Within rVV10, As$_{3}$SeS$_{2}$Cl$_{3}$ [P1, #1] (P1-ordered, unlike-pair fraction 33%) is found to have a ρ$_{calc}$ of 3.572 g cm⁻³, a mean nearest-neighbor separation of 2.402 angstrom, a unit cell dimension a of 6.648 angstrom, a lattice constant b of 6.690 angstrom and a length of lattice vector c of 11.86 angstrom.